1. TiVO4 [I-4m2], (100) surface, slab thickness = 3.8 Å: PBE average distance from each atom to its closest neighbor 1.812 Å, vertical distance between the film's topmost and bottommost nuclei 2.229 Å, min. internuclear distance 1.716 Å
2. ZnHgSTe [P3m1], (11-20) surface, slab thickness = 8.6 Å: r2SCAN average distance from each atom to its closest neighbor 2.416 Å, vertical distance between the film's topmost and bottommost nuclei 6.943 Å, min. internuclear distance 2.243 Å
3. SnGe2S2Se3Te, sheet: PBE average distance from each atom to its closest neighbor 2.571 Å, out-of-plane distance between the outermost atoms 3.411 Å, lattice constant a 3.644 Å, b lattice parameter 19.41 Å, average nearest-neighbor distance around Sn (CN = 6) 2.651 Å, average nearest-neighbor distance around Ge (CN = 6) 2.627 Å
4. Mg3Ru2 [P4_132], (001) surface, slab thickness = 6.9 Å: PBEsol average distance from each atom to its closest neighbor 2.601 Å, vertical distance between the film's topmost and bottommost nuclei 6.458 Å, min. internuclear distance 2.388 Å
5. ZnAg3 [P6_3/mmc], (0001) surface, slab thickness = 4.6 Å: r2SCAN average distance from each atom to its closest neighbor 2.789 Å, vertical distance between the film's topmost and bottommost nuclei 2.379 Å, min. internuclear distance 2.789 Å
6. BiSbSe2Te [R3m], sheet, 2 layers thick: PBE+D3(BJ) average distance from each atom to its closest neighbor 2.903 Å, out-of-plane distance between the outermost atoms 16.87 Å, mean spacing of neighbouring layers 9.647 Å
7. CaGeSi [R3m], (11-20) surface, slab thickness = 7.8 Å: PBE average distance from each atom to its closest neighbor 2.606 Å, vertical distance between the film's topmost and bottommost nuclei 6.323 Å, min. internuclear distance 2.395 Å
8. AgTlSe [Pnma], (010) surface, 4.6 Å film: r2SCAN average distance from each atom to its closest neighbor 2.721 Å, vertical distance between the film's topmost and bottommost nuclei 3.637 Å, min. internuclear distance 2.569 Å
9. D0a NbNi3, (100) surface, slab thickness = 4.2 Å: r2SCAN average distance from each atom to its closest neighbor 2.429 Å, vertical distance between the film's topmost and bottommost nuclei 2.082 Å, min. internuclear distance 2.409 Å
10. VS2 [P-3m1], sheet, 2 layers thick: PBE+D3(BJ) average distance from each atom to its closest neighbor 2.338 Å, out-of-plane distance between the outermost atoms 8.592 Å, mean spacing of neighbouring layers 5.624 Å
11. PbBr2 [P42/mnm], (100) surface, 7.0 Å film: PBEsol average distance from each atom to its closest neighbor 2.835 Å, vertical distance between the film's topmost and bottommost nuclei 5.418 Å, min. internuclear distance 2.801 Å
12. GeTiO4 [P-42_1m], (100) surface, slab thickness = 6.8 Å: r2SCAN average distance from each atom to its closest neighbor 1.846 Å, vertical distance between the film's topmost and bottommost nuclei 6.385 Å, min. internuclear distance 1.817 Å
13. carobbiite (KF), (001) surface, slab thickness = 10.6 Å: PBEsol average distance from each atom to its closest neighbor 2.621 Å, vertical distance between the film's topmost and bottommost nuclei 7.933 Å, min. internuclear distance 2.617 Å
14. In, (111) film, about 10 Å thick, with Pb for the outermost In: PBE average distance from each atom to its closest neighbor 3.150 Å, out-of-plane distance between the outermost atoms 7.747 Å, nearest-neighbor distance between a substituted site and the rest of the film 3.141 Å
15. rock-salt ScS [Fm-3m], (110) surface, 5.5 Å film: r2SCAN average distance from each atom to its closest neighbor 2.532 Å, vertical distance between the film's topmost and bottommost nuclei 3.794 Å, min. internuclear distance 2.445 Å
16. In8Se5S3 [Cm], sheet, 1 ML: PBE+D3(BJ) average distance from each atom to its closest neighbor 2.587 Å, out-of-plane distance between the outermost atoms 5.486 Å, lattice constant a 3.957 Å, b lattice parameter 13.69 Å